Q: What does r2SCAN on r2SCAN+rVV10 geometries give for an O atom (in ClMoO2; bonded to Mo; accepting an H bond from O; one of 2 alike) of the adsorbed product of the step O-SiMe3* + MoO2Cl2 → O-MoO2Cl* + SiMe3Cl (earlier: SiMe3(NMe2) binds at O-H and loses NMe2 as HNMe2) on OH-terminated α-cristobalite SiO2(101) bearing 4.9 single Si–OH groups per square nanometer (areal coverage of 0.61 per square nanometer) (remark: the product may have lower forms)?
A: The O Bader charge (ground state) is -0.83 e, the O Bader charge (core-hole state, incl. hole charge) is -0.53 e, the ΔN_Bader of the adsorbate (core-hole state minus ground state, overestimates charge transfer) is 0.26 and the max–min spread in initial-state O 1s chemical shifts among like atoms is 0.14 eV.

Q: What does DFT (PBEsol) give for Cu [#225] (sheared along [11-2] on the (111) plane with hydrostatic pressure held at 4 GPa, remaining stresses relaxed, stress and strain referenced to the hydrostatically compressed crystal)?
A: The τ_true at shear strain γ = 15.8% is 2.59 GPa and the τ_true at shear strain γ = 17.5% is 2.46 GPa.